First-principles data

(100)-oriented Mg2Cu2SnSb surface (Pmn21), 4.3 Å film / PBEsol / surface energy: 0.90 J/m2
BaMg2N2 (P2/m) / PBE / density of states within about 0.2 eV of the Fermi level: 0.246 states/eV per atom
(10-10)-oriented BaZnO2 surface (P3121), 17.0 Å film / rigid-ion Morse (force field) / surface energy: 1.13 J/m2
Sc3Hf2ZrFeTe2 (Amm2) / MACE-MPA-0 (machine-learned potential) / shear modulus (Hill average): 37.47 GPa / Young's modulus (Hill average): 97.22 GPa / highest zone-centre vibration of the computed cell: 199.1 cm⁻¹ / energy of mixing from Sc3Zr3FeTe2 and Sc3Hf3FeTe2 in the Amm2 structure: -20.15 meV/atom / Poisson's ratio (Hill average): 0.297 / longitudinal speed of sound in a polycrystal: 4.109 km/s
Ge2STe (Cm) / PET-OMat-S (machine-learned potential) / volume: 25.0 Å³/atom
Cs3BrI2 (Cmmm) / PBEsol / lattice constant a: 6.296 Å / lattice constant b: 18.72 Å / lattice constant c: 4.431 Å / density: 4.657 g/cm³ / mean distance to the nearest neighbour: 3.779 Å / shortest distance between two atoms: 3.723 Å
La3Al3N2O6 (Cm), V(Al)^{0} defect (4-fold site), 28-atom cell, from the pure elements / PBE+D3 (remark: doubtful: it includes the strain energy of another functional's geometry) / defect formation energy: 8.21 eV
CaSnSiO5 (C2/c) / PBEsol / energy of formation: -2.62 eV/atom